{"formula": "GeSi₄C₅", "sg": "Cm, monoclinic", "case": "Ge_C[0] (site 5 of 5), 30 atoms per supercell", "xc": "DFT (PBE)", "calculated widest gap near the Fermi level [eV]": 0.856, "calculated gap between filled and empty levels [eV]": 0.856}